AlInBN3 in Cm was studied in DFT-PBEsol, where its cell parameter a equals 12.56 Å, its unit-cell edge length b equals 2.918 Å, its c lattice constant equals 7.832 Å and its interaxial angle β in the conventional cell equals 111.0 degrees.
The (100) surface of PdNiGe2 in Pmn21 (7.0 Å film) was studied in DFT-PBE, where its workfunction equals 4.51 eV.
Within HSE06@PBE, the (11-20) surface of HCdOCl in P63mc (7.3 Å film) is found to have an ionization potential (IP) of 8.40 eV.
Neutral V_{Zr} (next to 6 N) in Zr2CN in P4/mmm (48-atom host supercell, chemical potentials taken from the elemental phases) was studied in DFT-PBE, where its E_form equals 3.17 eV.
Within DFT (LDA), a two-dimensional structure of InS in P-6m2 (2-layer) is found to have an ionization potential (IP) of 6.23 eV.
Sb_{Ti} in TiNbBa2O6 in P4/mmm (1-in-4 replacement) was studied in rSCAN, where its DOS within ~0.4 eV of EF equals 0.167 states/eV per atom.
Within PBE+D3(BJ), NbSSe in P63mc is found to have a cell parameter a of 3.361 Å, a c lattice constant of 12.30 Å, a mass per unit volume of 5.631 g cm⁻³, an average distance from each atom to its closest neighbor of 2.507 Å and an average interlayer spacing of 6.148 Å.
A (010) slab of Ge2STe in Cm (film 13.9 angstroms in thickness) was studied in HSE03, where its EA equals 4.02 eV.
Bi substituting for Sn in SnSi3 in P-4m2 (1 in 8) was studied in DFT-r2SCAN, where its substitution energy equals 1.23 eV.
A (110) slab of CuPtO2 in Pmna (film 9.9 angstroms in thickness) was studied in MACE-MPA-0 (machine-learned potential), where its surface formation energy equals 1.06 J/m².
Zn_{Ni} (3-fold site) in Ni20Fe3B6 in Fm-3m (1-in-20 replacement) was studied in DFT-PBE, where its substitution energy equals 0.72 eV.
A (11-20) slab of Al2GaInN4 in P3m1 (film 4.9 angstroms in thickness) was studied in DFT-PBE, where its ionization potential (IP) equals 5.27 eV.